Calculated properties

crystal & space group & case & functional & remark & isotropic ¹⁴N hyperfine coupling a [MHz] & axial ¹⁴N hyperfine coupling b (A∥ = a + 2b) [MHz] \\
\hline
w-AlN & - & defect pair of C incorporated on the N sublattice and Si incorporated on the Al sublattice (CN–SiAl), charge +1, spin 1/2, about Cs symmetry, nucleus: N with 4 Al at 1.88 to 1.91 Å, 3.02 Å from the atom with the most spin, mean of 2 alike & r²SCAN on HSE06 geometries & in a test radical the isotropic part was over 25% off the all-electron value & 5.90 & 3.01 \\
wurtzite GaN & - & defect pair of Cd incorporated on the Ga sublattice and the F interstitial (Cd_Ga–F_i), charge -1, spin 1/2, about C1 symmetry, nucleus: N with 3 Ga at 1.88 to 2.02 Å and 1 Cd at 2.52 Å, with the most spin & r²SCAN on HSE06 geometries & in a test radical the isotropic part was over 25% off the all-electron value & 48.3 & 34.0 \\
h-BN & No. 194 & defect pair of Mg incorporated on the B sublattice and a N vacancy (MgB–VN), at the measured lattice, charge +1, spin 1/2, about Cs symmetry, nucleus: N with 3 B at 1.46 to 1.49 Å, 2.5 Å from the atom with the most spin, mean of 2 alike & r²SCAN on HSE06 geometries & in a test radical the isotropic part was over 25% off the all-electron value & 2.24 & 0.53 \\